Simulation summary

Task: estimate the r2SCAN meta-GGA result for Er2Cu2Pb in P4/mbm.
Answer: width of the hyperbolic range of photon energy 0.00 eV, chroma C* 6, lightness L* 78.9, redness a* -3, yellowness b* 5 and least plasma energy over polarisations 2.91 eV

Task: estimate the r2SCAN+rVV10 result for FeB-type hafnium monosilicide in Pnma.
Answer: width of the hyperbolic range of photon energy 0.00 eV, chroma C* 6, lightness L* 76, redness a* 2, yellowness b* 6 and least plasma energy over polarisations 2.95 eV